Calculated properties

* Ru₃Se₅F₂ (Pca2₁, No. 29): r2SCAN+rVV10 formation energy -0.85 eV/atom
* HfCaO (Cm, No. 8): r2SCAN meta-GGA formation energy -2.09 eV/atom
* NiFeHfO5 (Pca21): r2SCAN+U+rVV10 formation energy -2.25 eV/atom
* Al₅Mn₈V₁₁ (C2/m, No. 12): r2SCAN meta-GGA formation energy -0.27 eV/atom
* CaVO3F (P4/nmm): r2SCAN meta-GGA formation energy -2.99 eV/atom
* Hg₂CaF₆ (P-31m, No. 162): r2SCAN meta-GGA formation energy -2.41 eV/atom
* Al₃YTe₆ (P2/m, No. 10), NSP calculation: r2SCAN+rVV10 formation energy -0.72 eV/atom
* NiYBaO₄ (Pnma, No. 62): HSE06 hybrid DFT formation energy -2.51 eV/atom
* Nb₂₁Si₈ (P4/mbm, No. 127), NSP calculation: r2SCAN meta-GGA formation energy -0.47 eV/atom
* ScGeS3 (R-3): r2SCAN+rVV10 formation energy -1.24 eV/atom
* CaScCF (I41/a): r2SCAN meta-GGA formation energy -1.78 eV/atom
* Zn2Ru2O5 (C2/m): r2SCAN meta-GGA formation energy -1.14 eV/atom
* OsW₃C₂ (P-6m2, No. 187): r2SCAN meta-GGA formation energy -0.07 eV/atom
* Mn5CP2 (C2/m): r2SCAN+rVV10 formation energy -0.42 eV/atom
* ZnAlGeN3 (P61): r2SCAN meta-GGA formation energy -0.75 eV/atom
* GeMoO₄ (P2₁, No. 4): r2SCAN meta-GGA formation energy -1.95 eV/atom